First-principles data

At the a dielectric-dependent hybrid+SOC level, the β-(In0.125Ga0.875)2O3/β-Ga2O3 interface, coherently strained to (010)-oriented β-Al0.75In0.5Ga0.75O3 (remark: this method failed a lab check: barrier for holes) shows an Ev(β-(In0.125Ga0.875)2O3) - Ev(β-Ga2O3) of -0.0605 eV.

At the a dielectric-dependent hybrid+SOC level, La0.5Bi0.5ScO3/PbZr0.75Ti0.25O3 on CaZrO3(001) shows an Ev(La0.5Bi0.5ScO3) - Ev(PbZr0.75Ti0.25O3) of 0.0502 eV, a computed energy gap of La0.5Bi0.5ScO3 of 3.83 eV and a computed energy gap of PbZr0.75Ti0.25O3 of 2.98 eV.

At the a dielectric-dependent hybrid+SOC level, the SrZrO3/KTaO3 interface, coherently strained to (001)-oriented KNbO3 shows an Ev(SrZrO3) - Ev(KTaO3) of -0.243 eV, a computed energy gap of SrZrO3 of 5.90 eV and a computed energy gap of KTaO3 of 3.76 eV.

At the HSE06+SOC level, Ge0.875Sn0.125/Si0.71875Ge0.1875Sn0.09375 on Si0.5Ge0.5(001) shows an Ev(Ge0.875Sn0.125) - Ev(Si0.71875Ge0.1875Sn0.09375) of 0.734 eV and a computed energy gap of Si0.71875Ge0.1875Sn0.09375 of 0.832 eV.

At the HSE06+SOC level, Ge/GaAs on Ge(110) shows an Ev(Ge) - Ev(GaAs) of 0.582 eV, a computed energy gap of Ge of 0.716 eV and a computed energy gap of GaAs of 1.31 eV. When the interface of GaAs with Ge is measured, the valence band offset is 0.52 eV (Ge's edge is the higher).

According to a dielectric-dependent hybrid+SOC, the PbHf0.5Sn0.5O3/LaGa0.5In0.5O3 interface, coherently strained to (001)-oriented LaGa0.5In0.5O3 has an Ev(PbHf0.5Sn0.5O3) - Ev(LaGa0.5In0.5O3) of 0.641 eV, a computed energy gap of PbHf0.5Sn0.5O3 of 3.20 eV and a computed energy gap of LaGa0.5In0.5O3 of 5.32 eV.

According to a dielectric-dependent hybrid+SOC, the SrSn0.75Ge0.25O3/K0.5Ag0.5Ta0.75Sb0.25O3 interface, coherently strained to (001)-oriented K0.5Ag0.5Ta0.75Sb0.25O3 has an Ev(SrSn0.75Ge0.25O3) - Ev(K0.5Ag0.5Ta0.75Sb0.25O3) of -0.281 eV, a computed energy gap of SrSn0.75Ge0.25O3 of 3.99 eV and a computed energy gap of K0.5Ag0.5Ta0.75Sb0.25O3 of 3.87 eV.

According to a dielectric-dependent hybrid+SOC, K0.5Ag0.5TaO3/La0.5Bi0.5Ga0.75Sc0.25O3 on AgNbO3(001) has an Ev(K0.5Ag0.5TaO3) - Ev(La0.5Bi0.5Ga0.75Sc0.25O3) of -0.513 eV, a computed energy gap of K0.5Ag0.5TaO3 of 3.59 eV and a computed energy gap of La0.5Bi0.5Ga0.75Sc0.25O3 of 3.96 eV.

According to a dielectric-dependent hybrid+SOC, the BaSnO3/Ba0.5Pb0.5SnO3 interface, coherently strained to (001)-oriented BaSnO3 has an Ev(BaSnO3) - Ev(Ba0.5Pb0.5SnO3) of -0.355 eV, a computed energy gap of BaSnO3 of 3.03 eV and a computed energy gap of Ba0.5Pb0.5SnO3 of 2.96 eV.

At the HSE06+SOC level, the GaN/AlGaN (12.5% Al) interface, coherently strained to (10−10)-oriented GaN (remark: this method failed a lab check: barrier for holes) shows an Ev(GaN) - Ev(Al0.125Ga0.875N) of 0.0714 eV.

At the HSE06+SOC level, the CdZnO (6.25% Cd)/MgZnO (12.5% Mg) interface, coherently strained to (0001)-oriented Mg0.25Zn0.75O (remark: this method failed a lab check: barrier for holes) shows an Ev(Cd0.0625Zn0.9375O) - Ev(Mg0.125Zn0.875O) of 0.139 eV.

According to HSE06+SOC, the Hg0.3125Zn0.6875S0.3125Se0.6875/Ge interface, coherently strained to (110)-oriented Ge has an Ev(Hg0.3125Zn0.6875S0.3125Se0.6875) - Ev(Ge) of -1.12 eV, a computed energy gap of Hg0.3125Zn0.6875S0.3125Se0.6875 of 1.50 eV and a computed energy gap of Ge of 0.716 eV.

At the a dielectric-dependent hybrid+SOC level, β-AlIn0.25Ga0.75O3/β-Ga2O3 on β-Ga2O3(001) (remark: this method failed a lab check: barrier for holes) shows an Ev(β-AlIn0.25Ga0.75O3) - Ev(β-Ga2O3) of -0.138 eV.

At the HSE06+SOC level, the GaN/In0.0625Al0.5625Ga0.375N interface, coherently strained to (10−10)-oriented GaN (remark: this method failed a lab check: barrier for holes) shows an Ev(GaN) - Ev(In0.0625Al0.5625Ga0.375N) of 0.219 eV.

According to a dielectric-dependent hybrid+SOC, the β-Ga2O3/β-AlIn0.5Ga0.5O3 interface, coherently strained to (010)-oriented β-Al0.25Ga1.75O3 (remark: this method failed a lab check: barrier for holes) has an Ev(β-Ga2O3) - Ev(β-AlIn0.5Ga0.5O3) of 0.0271 eV.

According to a dielectric-dependent hybrid+SOC, the β-Al0.5In0.5GaO3/β-AlIn0.5Ga0.5O3 interface, coherently strained to (010)-oriented β-Al0.25In0.5Ga1.25O3 (remark: this method failed a lab check: barrier for holes) has an Ev(β-Al0.5In0.5GaO3) - Ev(β-AlIn0.5Ga0.5O3) of 0.217 eV.

According to a dielectric-dependent hybrid+SOC, the β-Al1.25In0.5Ga0.25O3/β-(Al0.25Ga0.75)2O3 interface, coherently strained to (010)-oriented β-Ga2O3 (remark: this method failed a lab check: barrier for holes) has an Ev(β-Al1.25In0.5Ga0.25O3) - Ev(β-(Al0.25Ga0.75)2O3) of -0.213 eV.

At the a dielectric-dependent hybrid+SOC level, SrSnO3/La0.5Bi0.5Ga0.25Sc0.75O3 on SrSnO3(001) shows an Ev(SrSnO3) - Ev(La0.5Bi0.5Ga0.25Sc0.75O3) of -1.35 eV, a computed energy gap of SrSnO3 of 4.28 eV and a computed energy gap of La0.5Bi0.5Ga0.25Sc0.75O3 of 3.83 eV.

At the a dielectric-dependent hybrid+SOC level, the β-Al0.25In0.25Ga1.5O3/β-(Al0.25Ga0.75)2O3 interface, coherently strained to (−201)-oriented β-(Al0.25Ga0.75)2O3 (remark: this method failed a lab check: barrier for holes) shows an Ev(β-Al0.25In0.25Ga1.5O3) - Ev(β-(Al0.25Ga0.75)2O3) of 0.142 eV.

According to a dielectric-dependent hybrid+SOC, the β-(In0.125Ga0.875)2O3/β-Ga2O3 interface, coherently strained to (001)-oriented β-Al0.5In0.5GaO3 (remark: this method failed a lab check: barrier for holes) has an Ev(β-(In0.125Ga0.875)2O3) - Ev(β-Ga2O3) of -0.0552 eV.

At the HSE06+SOC level, the In0.1875Al0.25Ga0.5625N/AlGaN (56.25% Al) interface, coherently strained to (0001)-oriented GaN (remark: this method failed a lab check: barrier for holes) shows an Ev(In0.1875Al0.25Ga0.5625N) - Ev(Al0.5625Ga0.4375N) of 0.301 eV.

According to HSE06+SOC, the AlGaN (18.75% Al)/AlGaN (68.75% Al) interface, coherently strained to (10−10)-oriented Al0.1875Ga0.8125N (remark: this method failed a lab check: barrier for holes) has an Ev(Al0.1875Ga0.8125N) - Ev(Al0.6875Ga0.3125N) of 0.275 eV.

At the a dielectric-dependent hybrid+SOC level, the LaGaO3/KTaO3 interface, coherently strained to (001)-oriented KTaO3 shows an Ev(LaGaO3) - Ev(KTaO3) of 0.0592 eV, a computed energy gap of LaGaO3 of 5.46 eV and a computed energy gap of KTaO3 of 3.77 eV.

At the HSE06+SOC level, the AlGaN (75% Al)/AlGaN (56.25% Al) interface, coherently strained to (0001)-oriented GaN (remark: this method failed a lab check: barrier for holes) shows an Ev(Al0.75Ga0.25N) - Ev(Al0.5625Ga0.4375N) of -0.0652 eV.

According to HSE06+SOC, the InAlN (6.25% In)/AlN interface, coherently strained to (0001)-oriented GaN (remark: this method failed a lab check: barrier for holes) has an Ev(In0.0625Al0.9375N) - Ev(AlN) of -0.0461 eV.

At the a dielectric-dependent hybrid+SOC level, the YInO3/SrZrO3 interface, coherently strained to (001)-oriented BiScO3 shows an Ev(YInO3) - Ev(SrZrO3) of 0.705 eV, a computed energy gap of YInO3 of 4.78 eV and a computed energy gap of SrZrO3 of 5.88 eV.

At the a dielectric-dependent hybrid+SOC level, SrHf0.75Ti0.25O3/Ba0.5Sr0.5ZrO3 on Ba0.5Sr0.5Zr0.75Sn0.25O3(001) shows an Ev(SrHf0.75Ti0.25O3) - Ev(Ba0.5Sr0.5ZrO3) of 0.186 eV, a computed energy gap of SrHf0.75Ti0.25O3 of 4.72 eV and a computed energy gap of Ba0.5Sr0.5ZrO3 of 5.49 eV.

At the a dielectric-dependent hybrid+SOC level, β-Al0.75Ga1.25O3/β-AlGaO3 on β-AlGaO3(010) (remark: this method failed a lab check: barrier for holes) shows an Ev(β-Al0.75Ga1.25O3) - Ev(β-AlGaO3) of 0.0223 eV.